formula  case  method  remark  result
1 ML H(fcc)/Co(0001)  reaction aniline → NHPh* + H* (by N-H scission), 0.84 nm² cell, gas at 10 Pa  transition-state theory on r²SCAN+rVV10  this method missed its lab check on sticking probabilities  Arrhenius activation energy of the reaction from the adsorbed state (250 °C) 1.94 eV; log10 of the prefactor of the reaction from the adsorbed state in s⁻¹ (250 °C) 12.4; log10 of the rate constant of the reaction from the adsorbed state in s⁻¹ (250 °C) -6.3; log10 of the reverse rate constant in s⁻¹ (250 °C) 12.1; log10 of the reaction probability per collision (250 °C) -17.1
atomic nitrogen overlayer on ZrSi₂(021) (Si termination, c < a < b)  0.92 nm² cell  RPBE//rev-vdW-DF2  not checked against measurements; the surface itself rearranges; lies above a mixture of thinner and denser layers in rev-vdW-DF2; may be far too high, as forms that rebuild the surface were set aside  mean formation energy per adsorbate (13.1 per nm², against N2(g)) -0.48 eV
amorphous In-Ga-Zn oxide (In:Ga:Zn = 1:3:6)  Zn atom (bonded to 5 O at 1.93 to 2.43 Å), defect-free, quenched sample 3  LAK on r²SCAN geometries  such values missed their lab check; a learned potential made the glass  quadrupole coupling C_Q of ⁶⁷Zn -24.1 MHz
β-Si₃N₄ (0001) with surface densities of 6.0 nm⁻² for NH₂ and 6.0 nm⁻² for NH  Br atom (no bond to the surface; accepting 4 H bonds from N) of reacted HBr (split into Br (with no bond to the surface) and H (on N)), coverage 0.67 per nm²  HSE06 ΔSCF on r²SCAN+rVV10 geometries  not checked against measurements; other products may be lower  core-level Br 3d5/2 binding-energy shift (relative to Br bonded to H in gaseous HBr) -6.22 eV
second transition state for In–Sb bond cleavage in In(OH)₂(H₂O)-SbH₂ (InSb cluster model) by HCl in aqueous solution  3 further explicit waters, etchant at 1 mol/L, its parts already together, a path on which the metal first binds the new group; at this point: 3 H transfers  B3LYP-D4/C-PCM  -  In-Sb distance (bond to the leaving group) 2.776 Å; magnitude of the imaginary frequency 721 cm-1
pristine Si(001)(2×1)  band of the scissor of SiH2 bonded to Si (mixed with the scissor of SiH2 bonded to two Si; one mode per cell) at the reacting site after the step Si2H6(g) → Si2H5* + H* (at the two atoms of one dimer (bare Si and bare Si)), 2.4 nm² cell  PBEsol  the product may have lower forms  harmonic wavenumber 844 cm-1
Ru (0001), bare  reaction Ru(tmm)(CO)3 → C7H5O3Ru* + H* (by C-H scission; Ru(tmm)(CO)3 = tricarbonyl(trimethylenemethane)ruthenium) at a full inhibitor layer of trimethylamine (bound by NMe3 → C3H8N* + ½ H2; 3.2 per nm²), less one molecule per cell,, 1.57 nm² cell  optB88-vdW//r²SCAN+rVV10  not checked against measurements; other bonds change too  reaction energy (from the separated reactants to the adsorbed products) -2.96 eV
the gas-phase reaction [GaH]2 → 2 GaH  -  PBE0-D3(BJ)  not checked against measurements  dissociation enthalpy at 298 K 129.1 kJ/mol; reaction entropy at 298 K and 1 bar 121 J/(mol K)